Calculated properties

## monoclinic HfO2 in P21/c, F on O's site next to S on O's site, charge 0, spin 1/2, on the O site with 3 Hf at a mean 2.08 Å and the O site with 3 Hf at a mean 2.08 Å, about C1 symmetry, nucleus: O with 4 Hf at 2.12 to 2.28 Å, 2.14 Å from the atom with the most spin
hybrid DFT (HSE06) results
remark: this charge is never the stable one
¹⁷O Fermi contact term: 0.03 MHz
¹⁷O dipolar hyperfine coupling T (A∥ = a_iso + 2T): -7.04 MHz
¹⁷O NQCC: -0.45 MHz
nuclear quadrupole coupling asymmetry η: 0.87
Voronoi spin population of the atom: 0.082 electrons
p-orbital spin population in the atom's PAW sphere: 0.017 electrons